## wurtzite Al0.67Sc0.33N doped with 16.7% Gd on the cation sites, cell and ions relaxed to zero stress, single Al24Sc16Gd8N48 SQS cell
r2SCAN+rVV10 results
ECN(N): 3.5
mean interatomic distance from N to its bonded neighbors: 1.994 Å

## the reaction CH2C* → CHC* + H* on Mo/N-terminated β-Mo2N(001)
harmonic transition-state theory on optB88-vdW//rev-vdW-DF2 results
remark: the same calculation in rev-vdW-DF2 missed its lab check on barriers; the program warned about an electronic state
log10 k_f(200 °C) in s⁻¹: 5.8
log10 k_f(300 °C) in s⁻¹: 7.1
log10 k_f(400 °C) in s⁻¹: 8.0
log10 of the site-normalized backward rate constant in s⁻¹ at unit coverages, 300 °C: 9.0

## wurtzite AlN with 16.7% Mg and 8.33% Ta on the cation sublattice, (0001) film, equibiaxial strain +2%, one SQS realization (Al36Mg8Ta4N48), lowest unconstrained path found for polarization switching in 48 f.u.
HSE06 on r2SCAN+rVV10 geometries results
remark: not checked against measurements
energy barrier to polarisation reversal, ΔE_b: 70.8 meV per formula unit

## reaction Ta((CH3)3CN)(N(CH3)2)(NH3)* → Ta((CH3)3CN)(NH3)* + N(CH3)2* on N-terminated ε-TaN(10-11)
harmonic transition-state theory on rev-vdW-DF2 results
remark: this method missed its lab check on barriers
log10 k_f(200 °C) in s⁻¹: 4.2
log10 k_f(300 °C) in s⁻¹: 5.9
log10 k_f(400 °C) in s⁻¹: 7.1
log10 of the site-normalized backward rate constant in s⁻¹ at unit coverages, 300 °C: 6.4

## amorphous Al2O3 with 7.2×10¹⁴ OH/cm², SiH4 adsorbed, 1.11 nm² supercell, gas pressure 10 Pa
transition-state theory on HSE06-D3(BJ)//r2SCAN+rVV10 results
remark: not checked against measurements; includes a surface proton's move; one patch of a glass that a learned potential made; the slab has a lower form
log10 of the fractional coverage of physisorbed or chemisorbed intact molecules in equilibrium with the gas at 250 °C, not counting reactions: -6.2

## amorphous InGaZnO4, O atom (bonded to 4 Zn; 2.90 Å from the defect) at an O vacancy holding two H (charge 0; as two H on metals; the missing O was bonded to 3 In and 1 Zn; nearest metals In at 2.1 Å, In at 2.3 Å, Zn at 2.3 Å, In at 2.4 Å and Zn at 2.9 Å)
LAK on r2SCAN geometries results
remark: such values missed their lab check; a learned potential made the glass; includes a lasting rearrangement of the glass
nuclear quadrupole coupling constant C_Q of ¹⁷O: 2.68 MHz

## reactant complex (RC) of HfI4(g) + cyclo[NHSiH2NHSiH2](g) → Hf(NHSiH2NHSiH2I)I3(g), singlet; second reactant: a molecular model of a silazane ring of two Si; surface modeled: silicon nitride
r2SCAN-D4//ωB97X-D3(BJ) results
remark: not checked against measurements; a structure keeps a stray imaginary mode
298 K enthalpy referenced to the isolated reactants: -72.6 kJ mol⁻¹

## gas-phase reaction Cu(acac)2 → Cu(CH3C(O)CHCO)(acac) + CH3, acac: acetylacetonate
rev-vdW-DF2//PBE0-D3(BJ) results
remark: not checked against measurements
enthalpy of reaction at 298 K: 274.4 kJ mol⁻¹

## hydrogenated amorphous carbon (a-C:H) with 36% H (modelled as C96H54), one H2 molecule, at one cell's bottleneck, in a ring of 23 C atoms, centred 1.64 Å from the nearest atom of the undisturbed glass, closest contact H to H 1.73 Å
PBE0-D3(BJ) on r2SCAN+rVV10 geometries results
remark: the same calculation in r2SCAN+rVV10 missed its lab check on average over such films; the glass is a bond-switching model
activation energy of permeability (peak of the lowest-barrier path across the glass, gas-phase reference): 0.62 eV
energy barrier for diffusion along the easiest path through the glass (highest point minus lowest-energy site): 0.68 eV

## beta-Si3N4, Fe substitutional on Si, q = 0, S = 2, approx. Cs point group
PBEsol on HSE06 geometries results
remark: the ground state is unsure
total iron spin population: 2.99 electrons
total nitrogen spin population: 0.85 electrons
total silicon spin population: 0.15 electrons

## 4H-SiC, Se substitutional on C, polytype: 4H, site: C (hexagonal), charge: +2 e
PBEsol results
selenium–silicon distance for the 3 closest silicon neighbors: 2.23 Å
harmonic selenium–silicon stretch constant for the 3 closest silicon atoms: 11.5 eV/Å²
interatomic distance r(Se–Si) to the 4th closest Si atom: 2.26 Å
bond-stretching force constant k between Se and its 4th closest Si atom: 10.3 eV/Å²

## pre-fluorinated monoclinic ZrO2(-111) (rearranged, F-bearing) that has lost 3.0 O/nm² and gained 2 F in place of each lost atom, simulation cell with a 1.33 nm² cross-section parallel to the surface
HSE06//r2SCAN+rVV10 results
remark: a rebuilt layer, which a real surface needn't reach
VBM of the upper half of the slab vs. vacuum: -10.12 eV
LUMO level of the upper half of the slab relative to vacuum: -4.36 eV

## polar orthorhombic (Pca21) HfO2 with uncompensated vacancies on 3.12% of the O sites, (001) film at 0% biaxial strain, Hf32O62 cell, uniform polarization reversal with oxygen crossing the cation planes, through Pbcm
LDA results
remark: not checked against measurements
energy barrier to polarisation reversal, ΔE_b: 139.6 meV per formula unit
energy of the switched state relative to the initial state, with the dopant sites unchanged: 0.0 meV per formula unit
P_s along c (ΔP/2): 66.0 μC/cm²

## Cu atom dissolved interstitially in amorphous Ta50Si20N30, largest-void insertion with ionic relaxation, mean of the per-site values
r²SCAN results
remark: this method missed its lab check; a learned potential made the glass; single hops understate the barrier to diffusion
smallest single-jump activation barrier: 0.92 eV
saddle-point solution energy of the lowest-barrier hop vs. bulk Cu: 1.38 eV

## gaseous SeH(CF3)⁺, doublet, cation of: hydrido(trifluoromethyl)selenium
ωB97X-D3(BJ) results
Hirshfeld partial charge on selenium: 0.62 e
Hirshfeld partial charge on hydrogen: 0.14 e
total Hirshfeld charge of the CF₃ fragment: 0.24 e
spin population (Hirshfeld) of the selenium atom: 0.95
spin population (Hirshfeld) of the hydrogen atom: 0.02
Hirshfeld spin density on the CF3 group: 0.03

## cubic NiGa [Pm-3m, no. 221], (110) antiphase boundary, 1/2[1-11] translation, with the structure then moved off ideal parallel to the fault plane
PBEsol on r2SCAN geometries results
remark: the same calculation in r2SCAN missed its lab check
fault energy per unit area: 184 mJ/m²

## Ru–ring bond cleavage in Ru(cyclo[CH2CHCHCHCHCH])(C6H6)* on Ru(0001) to give adsorbed Ru(C6H6) and adsorbed cyclo[CH2CHCHCHCHCH]
optB88-vdW//rev-vdW-DF2 results
remark: this method puts whole depositions too far uphill
reaction energy at infinite separation of the adsorbed species: -0.67 eV

## SiH3Cl on H-terminated Si0.5Ge0.5(100)-(2×1), with one H per dimer atom, associative (non-dissociative) adsorption at 0.82 nm⁻²
HSE06-D3//r2SCAN+rVV10 results
remark: not checked against measurements; one random arrangement of the alloy
adsorption energy E_ads (negative = exothermic): -0.41 eV

## ethylenediamine-assisted Si–O hydrolysis step in the aqueous etching of SiO2 (modeled by the Si(OSiH3)F2-OSiH3 cluster), associative pathway, 3 additional explicit waters, etchant concentration 1 mol/L
LC-ωPBE-D3(BJ)/SMD//B3LYP-D4 results
remark: this method missed its lab check
activation free energy at 25 °C (largest rise from the reactants or any earlier minimum): 47.7 kJ mol⁻¹
log10(k_Eyring/s⁻¹) per bond at 25 °C with 1 mol/L etchant: 4.4

## amorphous-phase AlOF, ligand transfer F* + AlCl(CH3)2 → CH3* + AlFCl(CH3), which hands CH3 to a top Al atom (originally bonded to 4 F and 2 O), simulation cell with a 1.39 nm² cross-section parallel to the surface
ωB97M-V//r2SCAN+rVV10 results
remark: not checked against measurements; one site of one small amorphous model; the starting site has a lower form
reaction energy from the separated reactants to the separated products: 0.30 eV
energy of the adsorbed products relative to the separated reactants, before desorption: -1.91 eV
ΔE_des of the gaseous product: 2.22 eV

## amorphous HfO2 with 6.7 F per nm², reaction Hf* + 4 F* + 3 Hacac(g) → Hf vacancy + HfF(acac)3(g) + 3 HF(g) at a top Hf atom (originally bonded to 5 F and 1 O), 1.19 nm² cell
r2SCAN+rVV10 results
remark: this method missed its lab check on which materials etch; one patch of a glass that a learned potential made; the surface is metastable, as it has a lower form
ΔE_rxn per atom removed (overall reaction): 4.00 eV

## tetragonal WSi2 [I4/mmm, no. 139], unsupported 1.78-nm-thick nanosheet with (101) faces, made, 18 atomic layers, Si termination top and bottom, bulk-truncated d_12(Si–W) = 0.99 Å
r²SCAN results
N(E_F): 0.371 states/(eV atom)

## AlN(10-10), with one NH2 on each top Al and one H on each top N, after replacing 6.5 NH2 per nm² by Cl, simulation cell with a 0.93 nm² cross-section parallel to the surface
r2SCAN+rVV10 results
remark: from a provisional projection
mean ICOHP per Cl-Al bond, added Cl with 1 Al neighbors: -7.45 eV
average Cl–Al ICOBI of added Cl atoms coordinated to 1 Al: 0.86

## bare W(110), trimethylaluminium adsorbed on a full inhibitor layer of (dimethylamino)trimethylsilane (bound by SiMe3(NMe2) → SiC5H14N* + ½ H2; 2.0 per nm²), less one molecule per cell,, 1.48 nm² cell
transition-state theory on rev-vdW-DF2//r2SCAN+rVV10 results
remark: not checked against measurements; with estimated vibrations
Arrhenius desorption activation energy of the intact molecule at 250 °C: 1.87 eV
log10 of the molecular desorption rate constant in s⁻¹ at 150 °C: -3.0
log10 of the molecular desorption rate constant in s⁻¹ at 250 °C: 1.2
log10 of the molecular desorption rate constant in s⁻¹ at 350 °C: 4.1